Calculated properties

formula & space group & case & method & energy of hydrolysis to SbH3 [eV per H₂O] \\
\hline
Mg5Hg3Sb & P63/mcm & anion: Sb & r2SCAN & -1.74 \\